Computed values

crystal	space group	experiment	functional	remark	ΔH_f [eV atom⁻¹]
cubic VOsSb	#216	-	PET-OMat-S (machine-learned potential)	-	-0.1
tetragonal AgTlS	#129	AgTlS (phase not stated): formation enthalpy -72.9 kJ/mol, or -0.252 eV/atom (298 K, EMF)	vdW-DF2	-	-0.3
tetragonal AgGa₂AsTe₂	#119	-	DFT (PBEsol)	-	-0.2
CrSnO4	P213	-	r2SCAN+rVV10	-	-1.7
ZrTa3SiGe3Te4	Cm	-	HSE06+D3(BJ)	-	-0.5
rhombohedral Cu₂SnCl₆	#146	-	r2SCAN+D3(BJ)	-	-0.9
tetragonal SrAgAuGe₂	#119	-	r2SCAN+SOC	doubtful: it includes the strain energy of another functional's geometry	-0.5
tetragonal InAu₂Al	#123	-	r2SCAN+SOC	-	-0.1
tetragonal FeNiCu₂	#99	-	DFT (PBEsol)	-	0.0
tetragonal RbLi₂TeF	#123	-	DFT (PBEsol)	-	-1.4
monoclinic LiAg₂Al₃O₆	#12	-	DFT (PBEsol)	-	-2.2
orthorhombic NaKAuAs	#40	-	hybrid DFT (HSE06)	-	-0.5
monoclinic CuBSSe	#9	-	DFT (PBEsol)	-	-0.3
hexagonal AgCuGa₂O₄	#187	-	hybrid DFT (HSE06)	-	-1.4
hexagonal LiCuS	#187	-	DFT (r2SCAN)	-	-0.8
rhombohedral Mg₂AgZn₃	#166	-	DFT (PBEsol)	-	-0.2
tetragonal TiNbAgAl₅	#123	-	BEEF-vdW	-	-0.2
rhombohedral Au₂CuSn	#160	-	TM	-	0.0
Tl2Ga3P3S3	Pm	-	DFT (PBEsol)	-	-0.3
rhombohedral CuGePS	#160	-	PET-OMAD-S (machine-learned potential)	-	-0.3
monoclinic Sn₂TeSe₄S₂	#5	-	HSE06+D3(BJ)	-	-0.3
orthorhombic Ti₂PtPdSi₂	#31	-	WC	doubtful: it includes the strain energy of another functional's geometry	-1.0
ScHfB4	Immm	-	DFT (r2SCAN)	-	-1.0
hexagonal Mo₄ZnInC₂	#187	-	DFT (PBEsol)	-	-0.1